DFT results

Calculations on rhombohedral Pd3CuAl4 (11-20) (space group R3) (terminated by Al over PdAl and, on the other side, terminated by Al over CuAl) with r2SCAN yield an average surface formation energy of 1.78 J m⁻² and an isotropic part of the mean tensile surface stress of 1.7 N/m.
Calculations on monoclinic La3Y13O24 (21-1) (space group C2) (terminated by 2 O over O and, on the other side, terminated by 3 O over 6 O) with r2SCAN yield an average surface formation energy of 0.97 J m⁻², a filled surface-state position with respect to the VB maximum of 0.53 eV, a surface LUMO depth below the bulk conduction band minimum of 0.33 eV and an isotropic part of the mean tensile surface stress of 0.9 N/m.
With r2SCAN, we obtain for orthorhombic perovskite calcium hafnium sulfide (010) (terminated by S over Hf and, on the other side, terminated by CaS over S) an average surface formation energy of 0.67 J m⁻², a filled surface-state position with respect to the VB maximum of 0.34 eV and an isotropic part of the mean tensile surface stress of 0.2 N/m.
With r2SCAN, we obtain for rhombohedral MgHgS2 (01-18) (space group R3m) (terminated by HgS (out of MgHgS2) over MgHgS2 and, on the other side, terminated by MgS (out of MgHgS2) over MgHgS2) an average surface formation energy of 0.47 J m⁻² and an isotropic part of the mean tensile surface stress of 0.0 N/m.
Calculations on tetragonal MnCo5Al4 (001) (space group P4/mmm) (terminated by Mn over Co and, on the other side, terminated by Co over Al, Co, Al, Co, Al, Co and Al) with r2SCAN yield an average surface formation energy of 2.28 J m⁻² and an isotropic part of the mean tensile surface stress of 3.5 N/m.
With r2SCAN, we obtain for R-phase Mg23Al30 (01-12) (terminated by Mg (out of MgAl) over Mg, MgAl and Al and, on the other side, terminated by Al (out of MgAl) over Al, Al, Mg, Al, MgAl, Al, 2 Mg, MgAl, Al, MgAl, MgAl, MgAl, MgAl, Al, MgAl2, MgAl2, Al, MgAl, MgAl, MgAl, MgAl, Al, MgAl, 2 Mg, Al, MgAl, Al, Mg, Al, Al, MgAl and Mg) an average surface formation energy of 0.85 J m⁻² and an isotropic part of the mean tensile surface stress of 1.0 N/m.
With r²SCAN+rVV10, we obtain for monoclinic Zn2Sn2Sb3P (001) (space group C2) (terminated by half a layer of Sb over Zn) an average surface formation energy of 0.66 J m⁻² and an isotropic part of the mean tensile surface stress of 1.2 N/m.
With r2SCAN, we obtain for tetragonal DyCoC (101) (space group P42/mmc) (terminated by Dy over CoC2 and, on the other side, terminated by Co over Dy) an average surface formation energy of 1.95 J m⁻² and an isotropic part of the mean tensile surface stress of 1.2 N/m.